First-principles data

We ran DFT-r2SCAN on HfCrSi (Pnma, no. 62) and found that its 5d orbital population per Hf atom (occupied states) is 3.2, its occupied Hf 5d band center relative to the Fermi level is -2.30 eV, its 3d orbital population per Cr atom (occupied states) is 5.1, its occupied Cr 3d band center relative to the Fermi level is -1.98 eV, its 3p orbital population per Si atom (occupied states) is 3.1 and its occupied Si 3p band center relative to the Fermi level is -3.27 eV.

When EuZnSbF (P4/nmm, no. 129) is calculated with r²SCAN+U, the mean combined spin moment of each Eu atom and the polarization it induces is 6.99 μB.

When K2Mo2O7 (P-1) is calculated with r²SCAN with spin–orbit coupling, the valence-band spin splitting is 0.00 meV, the k-linear spin-splitting coefficient of the valence band is 0.00 eV Å, the conduction-band spin splitting Δc is 0.00 meV and the spin-splitting strength α in the conduction band is 0.00 eV Å.

We ran DFT-r2SCAN on Au2In3 (P6_3/mmc, no. 194) and found that its absorption cross section per unit volume of a small sphere in water from 400 to 700 nm is 9.9 μm²/μm³ and its absorption cross section per unit volume of a small sphere in water from 700 to 1350 nm is 3.2 μm²/μm³.